Simulation summary

Nb2P4TaW (Pmm2, #25), neutral V(Nb) center (site 1 of 2), 32-site supercell, all Δμ = 0 relative to the elemental phases | r²SCAN | formation energy E_f: 4.01 eV
CaLa3Te4 (Cmmm, #65), neutral V(Te) center (next to 1 Ca and 5 La), 32-site supercell, all Δμ = 0 relative to the elemental phases | HSE06 (remark: doubtful: it includes the strain energy of another functional's geometry) | formation energy E_f: 4.21 eV
CuHf4Zn (P4/mcc, #124), neutral Zn(Hf) center, 24-site supercell, all Δμ = 0 relative to the elemental phases | GGA-PBEsol | formation energy E_f: 0.37 eV
Bi2CdK4 (R-3m, #166), neutral V(Cd) center, 28-site supercell, all Δμ = 0 relative to the elemental phases | MACE-MPA-0 (machine-learned potential) | formation energy E_f: 0.55 eV